Relaxed structures from a DFT study of interstitial Zn in Al2SbAs (P-4m2)

They can include metastable forms and reference structures, such as a clean host or a free molecule. Learned potentials proposed many of the starting structures, and made any amorphous part.

A periodic cell (Al48As24Sb24Zn), relaxed in r2SCAN+rVV10 with forces of up to 0.16 eV/Å left:
97
Lattice="0 8.3578 11.8363 8.3578 -12.5367 0 8.3578 12.5367 0" pbc="T T T"
Sb 8.35 -8.36 0.011
Sb 4.178 -4.184 0.002
Sb 8.346 -4.183 0
Sb 12.537 -4.158 0.002
Sb 4.131 -0.032 0.011
Sb 8.392 -0.032 0.012
Sb 12.533 0.01 0.009
Sb 16.709 0.015 0.014
Sb 4.133 4.221 0.009
Sb 8.394 4.22 0.007
Sb 12.534 4.177 0.009
Sb 8.351 8.376 0.004
Zn 6.262 2.113 0.071
Al 8.345 -10.443 1.611
Al 8.356 -6.265 1.596
Al 4.167 -2.112 1.614
Al 8.365 -2.112 1.614
Al 12.539 -2.08 1.601
Al 4.081 2.094 1.623
Al 8.449 2.09 1.622
Al 12.552 2.093 1.605
Al 4.171 6.302 1.607
Al 8.364 6.3 1.61
Al 12.537 6.268 1.597
Al 8.356 10.459 1.601
As 6.266 -6.262 2.961
As 10.44 -6.257 2.966
As 6.265 -2.09 2.964
As 10.452 -2.089 2.974
As 2.031 2.087 3.022
As 6.265 2.094 2.955
As 10.5 2.095 3.01
As 14.623 2.094 2.972
As 6.265 6.277 2.961
As 10.45 6.281 2.969
As 10.437 10.447 2.978
As 6.266 10.451 2.968
Al 6.265 -4.178 4.329
Al 10.444 -4.177 4.337
Al 6.261 0.001 4.323
Al 10.458 -0.009 4.346
Al 14.62 0.001 4.333
Al 2.076 4.2 4.337
Al 6.267 4.185 4.319
Al 10.458 4.199 4.335
Al 14.624 4.188 4.325
Al 6.264 8.363 4.332
Al 10.44 8.36 4.339
Al 2.067 -0.014 4.352
Sb 8.35 -8.334 5.925
Sb 8.351 -4.166 5.927
Sb 4.172 0.001 5.92
Sb 8.351 0.006 5.915
Sb 12.539 0.004 5.945
Sb 4.175 4.181 5.909
Sb 8.358 4.18 5.91
Sb 12.54 4.197 5.926
Sb 4.176 8.357 5.93
Sb 8.349 8.354 5.931
Sb 12.534 8.366 5.924
Sb 8.34 12.537 5.941
Al 8.351 -6.253 7.521
Al 8.357 -2.08 7.514
Al 4.182 2.094 7.505
Al 8.356 2.095 7.506
Al 12.535 2.11 7.513
Al 4.178 6.258 7.504
Al 8.361 6.256 7.507
Al 12.545 6.28 7.52
Al 4.189 10.445 7.522
Al 8.352 10.444 7.517
Al 12.539 10.452 7.514
Al 8.363 14.647 7.505
As 6.268 -2.081 8.88
As 10.448 -2.086 8.879
As 6.266 2.078 8.874
As 10.442 2.101 8.874
As 6.266 6.223 8.856
As 2.088 6.266 8.873
As 10.447 6.268 8.875
As 14.625 6.3 8.89
As 6.274 10.446 8.895
As 10.445 10.449 8.878
As 10.45 14.636 8.872
As 6.271 14.687 8.86
Al 6.265 0 10.244
Al 10.42 0.008 10.226
Al 2.087 4.182 10.246
Al 6.263 4.159 10.233
Al 10.443 4.184 10.248
Al 14.624 4.213 10.239
Al 6.265 8.312 10.245
Al 2.062 8.354 10.227
Al 10.463 8.355 10.23
Al 14.625 8.377 10.249
Al 10.466 12.545 10.224
Al 6.263 12.593 10.233

A periodic cell (Al24As12Sb12Zn), relaxed in r2SCAN+rVV10:
49
Lattice="-4.1789 -8.3578 -5.9181 4.1789 -8.3578 5.9181 -8.3578 4.1789 5.9181" pbc="T T T"
Zn -4.166 -8.367 -2.954
As -6.299 -6.239 -2.969
Al -2.085 -12.55 -1.615
Al -6.288 -4.165 -1.601
Al -2.113 -4.186 -1.617
Al -2.031 -8.366 -1.529
Al -6.307 -8.335 -1.537
Sb -4.164 -12.52 -0.004
Sb -8.367 -4.179 0.009
Sb -4.191 -4.186 -0.011
Sb -0.025 -4.226 -0.026
Sb -4.162 -8.333 0.091
Al -0.017 -14.599 1.518
Al -0.015 -2.132 1.53
Al -4.171 -10.455 1.623
Al -0.006 -10.446 1.606
Al -8.341 -6.266 1.605
Al 0.005 -6.266 1.606
Al -4.155 -6.231 1.641
Al -8.35 -2.082 1.593
Al -4.196 -2.102 1.584
As 2.08 -10.466 2.95
As -10.439 -2.095 2.947
As -6.27 -2.096 2.948
As -6.272 -10.445 2.959
As -2.083 -10.436 2.978
As -10.427 -6.289 2.953
As -6.258 -6.266 2.968
As -2.064 -6.256 2.984
As -2.118 -2.086 2.959
Al -6.253 -12.548 4.291
Al -6.254 -8.356 4.312
Al 2.054 -8.371 4.275
Al -2.082 -8.349 4.324
Al -6.229 -4.174 4.313
Al -2.075 -4.17 4.322
Al -6.292 -0.007 4.295
Sb -4.173 -8.36 5.914
Sb 0.004 -8.358 5.926
Sb -8.354 -8.312 5.893
Sb -8.287 -4.177 5.943
Sb -4.152 -4.18 5.927
Sb -4.236 0.004 5.936
Al -4.194 -6.275 7.507
Al -0.024 -6.257 7.499
Al -4.178 -2.093 7.515
As -2.105 -6.279 8.858
As -6.261 -2.09 8.871
Sb -4.198 -4.197 11.746

A periodic cell (Al24As12Sb12Zn, charge +2), relaxed in HSE06:
49
Lattice="-4.1789 -8.3578 -5.9181 4.1789 -8.3578 5.9181 -8.3578 4.1789 5.9181" pbc="T T T"
As -2.091 -10.443 -2.933
As -6.295 -6.306 -2.944
As -2.089 -6.307 -2.927
Al -6.163 -4.189 -1.685
Al -6.28 -8.386 -1.573
Al -2.097 -12.629 -1.54
Al -2.097 -8.376 -1.456
Al -2.102 -4.121 -1.541
Sb -4.22 -8.381 0.043
Sb -8.256 -4.2 -0.011
Sb -4.191 -4.214 0.03
Zn -10.453 -4.197 1.466
Al -0.064 -14.613 1.593
Al -4.189 -10.476 1.613
Al -0.015 -10.463 1.595
Al -8.282 -6.329 1.619
Al -4.176 -6.3 1.624
Al -0.026 -6.285 1.609
Al -0.077 -2.152 1.604
Al -8.284 -2.068 1.617
Al -4.176 -2.108 1.599
As -6.265 -10.467 2.99
As -2.094 -10.448 2.958
As -6.241 -6.284 3.009
As -2.093 -6.291 2.979
As -6.237 -2.114 2.996
As -2.114 -2.113 2.991
Al 1.964 -8.372 4.23
Al -6.263 -12.563 4.305
Al -6.244 -8.383 4.339
Al -2.085 -8.372 4.338
Al -2.098 -4.21 4.331
Al -6.254 -0.018 4.331
Al -6.246 -4.196 4.353
Sb -8.338 -8.363 5.917
Sb -4.166 -8.369 5.938
Sb -0.005 -8.377 5.942
Sb 4.078 -8.388 5.884
Sb -4.163 -4.198 5.94
Sb -0.015 -4.184 5.925
Sb -8.346 -0.037 5.917
Sb -4.184 -0.029 5.939
Sb -8.323 -4.192 5.951
Al -4.162 -6.278 7.519
Al -0.01 -6.273 7.504
Al -4.159 -2.118 7.521
As -6.27 -6.293 8.855
As -2.081 -6.295 8.894
As -6.268 -2.099 8.853

A periodic cell (Al24As12Sb12Zn, charge +1, net moment 1 μB), relaxed in HSE06:
49
Lattice="-4.1789 -8.3578 -5.9181 4.1789 -8.3578 5.9181 -8.3578 4.1789 5.9181" pbc="T T T"
As -2.084 -10.453 -2.95
As -6.346 -6.268 -2.911
Al -2.107 -12.551 -1.608
Al -6.274 -8.373 -1.579
Al -2.089 -8.369 -1.596
Al -6.266 -4.153 -1.603
Al -2.088 -4.163 -1.604
Sb -4.179 -12.537 0.008
Sb -0.005 -12.53 -0.003
Sb -8.344 -8.357 0.027
Sb -4.179 -8.351 0.001
Sb -8.362 -4.177 0
Sb -4.176 -4.177 -0.014
Sb -0.002 -4.179 -0.004
Sb -0.022 -0.001 0.004
Al -4.17 -10.444 1.587
Al 0.009 -10.425 1.591
Al -8.372 -6.268 1.604
Al -4.162 -6.257 1.576
Al -0.017 -6.266 1.586
Al -4.133 -2.093 1.579
Al 0.014 -2.106 1.604
Al -0.1 -14.621 1.66
Al -8.254 -2.085 1.662
As -2.084 -10.446 2.942
As 2.075 -6.267 2.949
As -6.26 -6.196 2.922
As -10.441 -2.086 2.948
As -6.272 -10.455 2.97
As 2.086 -10.441 2.956
As -2.093 -6.265 2.96
As -6.181 -2.093 2.995
As -2.068 -2.09 2.963
Al -6.265 -8.272 4.25
Al -6.287 -12.631 4.255
Al -2.066 -8.361 4.294
Al 2.069 -8.344 4.299
Al -6.245 -4.167 4.348
Al -2.08 -4.178 4.32
Al -6.252 -0.019 4.352
Zn -6.266 -10.449 5.919
Sb -4.162 -8.362 5.906
Sb 0.003 -8.367 5.91
Sb -8.354 -4.169 5.909
Sb -4.154 -4.183 5.934
Al -4.204 -6.27 7.511
Al -0.022 -6.281 7.489
Al -4.196 -2.094 7.519
As -2.105 -6.348 8.847

A periodic cell (Al24As12Sb12Zn), relaxed in HSE06:
49
Lattice="-4.1789 -8.3578 -5.9181 4.1789 -8.3578 5.9181 -8.3578 4.1789 5.9181" pbc="T T T"
As -6.342 -6.272 -2.933
Al -2.12 -12.533 -1.604
Al -6.278 -8.362 -1.584
Al -2.088 -8.354 -1.593
Al -6.26 -4.176 -1.602
Al -2.069 -4.172 -1.604
Sb -0.029 -12.511 -0.006
Sb -8.341 -8.36 0.033
Sb -4.182 -8.349 0.004
Sb -8.34 -4.199 -0.004
Sb -4.161 -4.177 -0.02
Sb -0.034 -0.01 0.001
Al -0.074 -14.618 1.632
Al -4.186 -10.447 1.589
Al -0.014 -10.421 1.586
Al -8.349 -6.266 1.606
Al -0.008 -6.26 1.59
Al -4.173 -6.249 1.579
Al -8.278 -2.089 1.631
Al -4.127 -2.094 1.58
Al 0.011 -2.102 1.597
As 2.078 -10.451 2.942
As -6.257 -6.194 2.941
As -6.275 -10.455 2.964
As -2.095 -10.446 2.953
As -10.441 -6.263 2.961
As -2.092 -6.262 2.955
As 2.08 -6.266 2.96
As -10.438 -2.084 2.96
As -6.18 -2.093 2.973
As -2.063 -2.092 2.968
Al -6.28 -12.61 4.281
Al -2.07 -8.352 4.303
Al 2.071 -8.363 4.296
Al -6.272 -8.291 4.275
Al -6.243 -4.155 4.333
Al -2.095 -4.179 4.327
Al -6.238 -0.03 4.335
Zn -6.264 -10.45 5.916
Sb 0.006 -8.368 5.904
Sb -4.156 -8.349 5.905
Sb -8.35 -4.159 5.911
Sb -4.169 -4.186 5.944
Sb -0.015 -4.189 5.929
Sb -8.34 -0.002 5.914
Al -4.191 -6.278 7.517
Al -0.037 -6.293 7.501
Al -4.186 -2.096 7.523
As -2.11 -6.348 8.867

A periodic cell (Al24As12Sb12Zn, charge +2), relaxed in DD-RSH-CAM:
49
Lattice="-4.1789 -8.3578 -5.9181 4.1789 -8.3578 5.9181 -8.3578 4.1789 5.9181" pbc="T T T"
As -2.091 -10.45 -2.927
As -6.296 -6.307 -2.945
As -2.089 -6.3 -2.921
Al -6.156 -4.189 -1.69
Al -6.28 -8.386 -1.574
Al -2.097 -12.632 -1.539
Al -2.097 -8.376 -1.454
Al -2.102 -4.119 -1.539
Sb -4.221 -8.381 0.044
Sb -8.243 -4.2 -0.018
Sb -4.19 -4.214 0.031
Zn -10.452 -4.198 1.466
Al -0.064 -14.613 1.594
Al -4.189 -10.476 1.614
Al -0.015 -10.463 1.594
Al -8.282 -6.329 1.62
Al -4.176 -6.3 1.626
Al -0.027 -6.284 1.61
Al -0.077 -2.152 1.605
Al -8.284 -2.067 1.618
Al -4.176 -2.108 1.6
As -6.265 -10.468 2.991
As -2.093 -10.446 2.957
As -6.241 -6.285 3.01
As -2.093 -6.291 2.979
As -6.236 -2.114 2.996
As -2.114 -2.113 2.991
Al 1.958 -8.372 4.225
Al -6.263 -12.563 4.307
Al -6.243 -8.384 4.339
Al -2.085 -8.372 4.337
Al -2.098 -4.21 4.33
Al -6.254 -0.017 4.329
Al -6.245 -4.196 4.352
Sb -8.337 -8.363 5.917
Sb -4.166 -8.368 5.938
Sb -0.007 -8.377 5.944
Sb 4.066 -8.388 5.877
Sb -4.163 -4.198 5.94
Sb -0.016 -4.184 5.925
Sb -8.345 -0.037 5.917
Sb -4.184 -0.029 5.939
Sb -8.321 -4.191 5.951
Al -4.162 -6.278 7.519
Al -0.011 -6.273 7.505
Al -4.159 -2.118 7.522
As -6.27 -6.294 8.853
As -2.081 -6.294 8.895
As -6.268 -2.098 8.851

A periodic cell (Al24As12Sb12Zn, charge +1, net moment 1 μB), relaxed in DD-RSH-CAM:
49
Lattice="-4.1789 -8.3578 -5.9181 4.1789 -8.3578 5.9181 -8.3578 4.1789 5.9181" pbc="T T T"
As -2.084 -10.453 -2.949
As -6.355 -6.268 -2.907
Al -2.108 -12.551 -1.609
Al -6.275 -8.374 -1.579
Al -2.089 -8.368 -1.598
Al -6.266 -4.152 -1.603
Al -2.087 -4.164 -1.607
Sb -4.179 -12.536 0.009
Sb -0.006 -12.529 -0.003
Sb -8.344 -8.358 0.03
Sb -4.179 -8.351 0.001
Sb -8.362 -4.177 -0.001
Sb -4.176 -4.178 -0.015
Sb -0.003 -4.18 -0.004
Sb -0.022 -0.002 0.004
Al -4.172 -10.444 1.589
Al 0.008 -10.423 1.591
Al -8.373 -6.267 1.604
Al -4.162 -6.256 1.575
Al -0.017 -6.266 1.587
Al -4.128 -2.094 1.578
Al 0.015 -2.107 1.605
Al -0.109 -14.621 1.666
Al -8.245 -2.084 1.668
As -2.084 -10.447 2.942
As 2.075 -6.267 2.949
As -6.26 -6.186 2.918
As -10.441 -2.086 2.943
As -6.272 -10.455 2.975
As 2.085 -10.441 2.956
As -2.093 -6.265 2.96
As -6.172 -2.093 2.997
As -2.066 -2.089 2.964
Al -6.287 -12.639 4.248
Al -6.266 -8.263 4.243
Al -2.065 -8.362 4.292
Al 2.069 -8.344 4.297
Al -2.08 -4.178 4.319
Al -6.243 -4.165 4.35
Al -6.251 -0.022 4.353
Zn -6.266 -10.449 5.919
Sb -4.161 -8.362 5.905
Sb 0.004 -8.367 5.909
Sb -8.355 -4.168 5.909
Sb -4.152 -4.183 5.936
Al -4.206 -6.271 7.511
Al -0.025 -6.282 7.487
Al -4.194 -2.095 7.522
As -2.107 -6.357 8.844

A periodic cell (Al24As12Sb12Zn), relaxed in DD-RSH-CAM:
49
Lattice="-4.1789 -8.3578 -5.9181 4.1789 -8.3578 5.9181 -8.3578 4.1789 5.9181" pbc="T T T"
As -6.355 -6.27 -2.928
Al -2.12 -12.534 -1.605
Al -6.28 -8.363 -1.583
Al -2.088 -8.354 -1.596
Al -6.261 -4.174 -1.603
Al -2.068 -4.174 -1.609
Sb -0.027 -12.514 -0.005
Sb -8.34 -8.359 0.037
Sb -4.183 -8.348 0.003
Sb -8.344 -4.195 -0.004
Sb -4.16 -4.178 -0.022
Sb -0.032 -0.008 0.001
Al -0.086 -14.618 1.642
Al -4.187 -10.447 1.592
Al -0.014 -10.42 1.587
Al -8.351 -6.263 1.607
Al -0.009 -6.26 1.592
Al -4.172 -6.248 1.579
Al -8.268 -2.088 1.641
Al -4.119 -2.095 1.578
Al 0.012 -2.104 1.598
As 2.077 -10.451 2.942
As -6.257 -6.181 2.936
As -6.274 -10.454 2.972
As -2.095 -10.447 2.952
As -10.441 -6.264 2.962
As -2.093 -6.262 2.956
As 2.08 -6.265 2.959
As -10.438 -2.084 2.952
As -6.168 -2.094 2.974
As -2.06 -2.091 2.969
Al -6.282 -12.621 4.27
Al -2.069 -8.353 4.301
Al 2.072 -8.362 4.293
Al -6.273 -8.28 4.264
Al -6.241 -4.151 4.336
Al -2.095 -4.179 4.326
Al -6.237 -0.035 4.338
Zn -6.265 -10.45 5.916
Sb -4.159 -8.351 5.904
Sb 0.007 -8.369 5.902
Sb -8.351 -4.158 5.911
Sb -4.167 -4.187 5.946
Sb -0.015 -4.188 5.93
Sb -8.341 -0.003 5.913
Al -4.194 -6.28 7.518
Al -0.042 -6.294 7.499
Al -4.184 -2.097 7.527
As -2.113 -6.361 8.864
